First-principles data

TaTiW in P3m1, (11-20) slab, slab thickness = 4.5 Å; DFT (r2SCAN); work function Φ 4.55 eV
Ta5Mo2, (0001) film, about 13 Å thick ({111} on the underlying cubic axes), with W for the outermost Ta; DFT (r2SCAN); work function Φ 4.12 eV
GaSb, (100) film, about 14 Å thick, with P for the outermost Sb; vdW-DF-C09 (remark: doubtful); work function Φ 4.40 eV
Ag5Pt2, thin (100)-oriented layer, film thickness ~9 Å, {310}-oriented with respect to the parent cubic axes, Hg in place of the outermost Ag; DFT (LDA); work function Φ 5.29 eV
AlAs3B2 in I-4m2, (100) slab, slab thickness = 8.9 Å; DFT (r2SCAN) (remark: doubtful); work function Φ 4.75 eV
AuPt2, thin (0001)-oriented layer, film thickness ~14 Å, {111}-oriented with respect to the parent cubic axes, Pd in place of the outermost Pt; HLE17; work function Φ 5.82 eV
Mg2RhAl3 in P63/mmc, (10-10) surface, 13.6 Å film; r2SCAN+SOC; work function Φ 3.83 eV
MgSc2Hf in R-3m, (10-10) surface, 4.6 Å film; DFT (LDA); work function Φ 2.98 eV
HfSn2Se6, Ta substituting for Hf in a sheet, 1 in 4; DFT (r2SCAN) (remark: doubtful); work function Φ 5.67 eV
ScZrTiAl in P4/nmm, (100) surface, 10.4 Å film; DFT (PBEsol); work function Φ 3.67 eV
B2BaCo2 in I4/mmm, (101) slab, slab thickness = 13.7 Å; DFT (r2SCAN); work function Φ 3.77 eV
BaCu2Al in P63/mmc, (10-10) surface, 11.1 Å film; HSEsol; work function Φ 2.70 eV
Mg5Rh6V in Cmmm, (010) slab, slab thickness = 19.4 Å; rev-vdW-DF2; work function Φ 4.15 eV
Hf3Ti2Se8Te2, sheet; optPBE-vdW; work function Φ 5.32 eV
AlBaMgPt2 in I-4m2, (100) slab, slab thickness = 8.6 Å; DFT (r2SCAN); work function Φ 3.26 eV
AuNb2V in P4/mmm, (110) slab, slab thickness = 4.6 Å; MGGAC; work function Φ 4.31 eV
Al5SrZn2 in Immm, (010) slab, slab thickness = 14.6 Å; vdW-DF; work function Φ 3.65 eV
Ge3Pu in Pm-3m, (111) slab, slab thickness = 4.8 Å; DFT (PBEsol) (remark: not the ground state); work function Φ 3.46 eV
La2AsSb in P4/mmm, (110) surface, 18.9 Å film; r2SCAN+D3(BJ)-ATM; work function Φ 3.96 eV
Cu2Sb2Se5 in C2/m, 2D sheet, 1 layer thick; HSE06+D3(BJ); work function Φ 5.79 eV
InPd2Sr in P63/mmc, (11-20) slab, slab thickness = 9.2 Å; r2SCAN+SOC; work function Φ 3.55 eV
Fe5Pd2Pt5, thin (100)-oriented layer, thickness ≈ 12 Å, indices referred to the ordered cell; DFT (r2SCAN); work function Φ 4.66 eV
Ta3NbC in C2/m, (110) surface, 12.5 Å film; hybrid DFT (HSE06); work function Φ 3.46 eV
AlIn2Zr in I4/mmm, (100) slab, slab thickness = 4.1 Å; hybrid DFT (HSE06); work function Φ 3.96 eV